First-principles data

1. WHfSTe₃ (P3m1, no. 156), Ta replacing Hf, 1 in 4: rev-vdW-DF2 density of states within about 0.4 eV of the Fermi level 0.492 states/eV per atom
2. TiPtSe₄ (P3̄m1, no. 164), neutral Se monovacancy (next to 3 Pt), 24-atom cell: rVV10 density of states within about 0.4 eV of the Fermi level 0.386 states/eV per atom